Simulation summary

compound & symmetry & theory & heat of formation [eV per atom] & measured \\
\hline
trigonal VTa2Li3O9 & P3c1 & DFT-r2SCAN & -2.77 & - \\
tetragonal Ru2MgY3 & P4/mmm & r2SCAN+rVV10 & -0.29 & - \\
RbF & Pm-3m & r2SCAN+rVV10 & -2.89 & RbF (B1, Fm-3m): formation enthalpy = -557.7 kJ/mol, or -2.89 eV/atom (298.15 K) \\
tetragonal InAgGeS4 & I-4 & DFT-r2SCAN & -0.50 & - \\
trigonal MgAg2Se2 & P-3m1 & DFT-r2SCAN & -0.61 & - \\
cubic IrCaSb & F-43m & DFT-r2SCAN & -0.50 & - \\
tetragonal BeRh2H2 & I4/mmm & DFT-PBEsol & -0.27 & - \\
ThNCl & P4/nmm & r2SCAN+D4 & -2.51 & - \\
cubic PaB6 & Pm-3m & DFT-r2SCAN & -0.41 & - \\
orthorhombic ZnPtLu & Pnma & DFT-PBEsol & -0.95 & - \\
orthorhombic AuCsTe & Pmma & DFT-r2SCAN & -0.83 & - \\
YRhBi & F-43m & DFT-PBE & -0.75 & - \\
tetragonal TiScGe & P4/nmm & DFT-PBEsol & -0.77 & - \\
tetragonal NbO5P & P4/n & DFT-r2SCAN & -2.69 & - \\
hexagonal Pt2IrB3 & P63/mmc & DFT-r2SCAN & -0.01 & - \\
triclinic BiSbBr2F4 & P1 & r2SCAN+rVV10 & -1.93 & - \\
rhombohedral BaCS3 & R3m & r2SCAN+rVV10 & -0.90 & - \\
orthorhombic Lu2CaPo4 & Cmmm & r2SCAN+rVV10 & -1.20 & - \\
cubic Tc2TiSi & Fm-3m & DFT-r2SCAN & -0.59 & - \\
Sb2O3 & P21/m & HSE06+D3 & -1.28 & Sb2O3 (A (low-temperature solid), Fd-3m): formation enthalpy = -171 kcal/mol (298 K) \\
monoclinic Zr2S3 & C2/m & DFT-r2SCAN & -1.87 & - \\
tetragonal HgHf & P4/mmm & DFT-PBEsol & -0.17 & - \\
rhombohedral Pd2Ca3 & R-3 & DFT-r2SCAN & -0.62 & - \\
CdZnSi2As4 & P2221 & r2SCAN+rVV10 & -0.21 & - \\